Computed values

Formula; Space group; Case; Method; Calculated Eg [eV]
Cd3Ag2Cu7; P-4m2; -; PBEsol; 0.00
ordered Si0.5Ge0.2Sn0.3; R3m; -4.5% biaxial strain in the (0001) plane; r2SCAN; 0.00